Calculated properties

* CoAuS2 [P2/c, #13], (010) surface plane, 16.6 Å film: LDA (remark: doubtful: it includes the strain energy of another functional's geometry) surface energy 0.96 J/m²
* VYGe [P4/nmm, #129], (100) surface plane, 9.6 Å film: MACE-MPA-0 (machine-learned potential) surface energy 1.38 J/m²